AgPdAl₂ [Fm3̄m, cubic], (110) surface, d_slab = 6.6 Å by r2SCAN => work function 4.75 eV
iron monoboride [Cmcm, orthorhombic], (001) surface, d_slab = 5.9 Å by PBEsol => work function 5.11 eV [observed: FeB (Pnma): work function = 3.6 eV]
Hf₂Ti₃CN₄ [R3m, rhombohedral], neutral N-on-C antisite defect, pure-element reservoirs, 40-atom supercell by PBEsol => formation energy -1.96 eV
Li₃Al₂, (101̄1)-cut slab, film thickness ~11 Å, {411}-oriented with respect to the parent cubic axes, Cd in place of the outermost Li by PBEsol => density of states within about 0.2 eV of the Fermi level 0.241 states/eV per atom